rhombohedral Cs2I6ScTl in R-3, bromine dopant on an iodine site (BrI), 1/18 substitution
functional: TPSS
remark: doubtful: it includes the strain energy of another functional's geometry
substitution energy: -0.58 eV

rhombohedral Li2NbO6Os in R-3, tantalum dopant on an osmium site (TaOs), 1/4 substitution
functional: r²SCAN
remark: not the ground state; doubtful
substitution energy: -7.34 eV